Simulation summary

2H-TaSe2 (P63/mmc), Ca-on-Ta substitution, 1 in 8 by r2SCAN+D3(BJ) → lattice constant a 3.513 Å, lattice constant c 12.91 Å, mean distance from the doped site to its 6 nearest neighbours 2.764 Å, change in volume per atom 3.444 %
In2Ga3Sb5 (F222) by r2SCAN → lattice constant a 3.163 Å, lattice constant b 7.940 Å, lattice constant c 40.01 Å
La3Pt2CuIn3 (P31m), Gd-on-La substitution, 1 in 9 by PBEsol → lattice constant a 7.682 Å, lattice constant c 4.008 Å, mean distance from the doped site to its 11 nearest neighbours 3.212 Å, change in volume per atom -0.858 %
SrIn5 (P6/mmm) by r2SCAN → lattice constant a 5.206 Å, lattice constant c 7.092 Å, density 6.602 g/cm³, mean distance to the nearest neighbour 3.161 Å, shortest distance between two atoms 3.005 Å